DFT results

MgZnO2 (Pmc21) with Ce on 6.25% of the Zn sites (1.3×10²¹ cm⁻³) (ordered alloy, periodic array of neutral dopants, at the undoped r2SCAN lattice, no spin-orbit coupling) was studied in HSE06 on r2SCAN geometries (remark: not checked against measurements), where its calculated mean energy of the majority-spin Ce f level in the gap (above the valence band edge) equals 2.45 eV, its calculated bottom of the majority-spin Ce f level in the gap (above the valence band edge) equals 2.45 eV, its calculated top of the majority-spin Ce f level in the gap (above the valence band edge) equals 2.45 eV, its filling of the majority-spin Ce f level in the gap equals 100 % and its share on Ce of the majority-spin Ce f level in the gap equals 99 %.